Calculated properties

We ran r2SCAN on the (111) surface of Mo2BeB in Amm2 and found that its specific surface energy is 3.18 J m⁻².
When a (10-1)-oriented surface of two-layer pseudowollastonite (calcium metasilicate) is calculated with r2SCAN, the specific surface energy is 0.78 J m⁻².
We ran r2SCAN on a (001)-oriented surface of AgCdAlTe3 in I-42d, no. 122 and found that its specific surface energy is 0.34 J m⁻².
We ran r2SCAN+rVV10 on the (111) surface of Ba3Sn2 in P4/mbm and found that its specific surface energy is 0.61 J m⁻².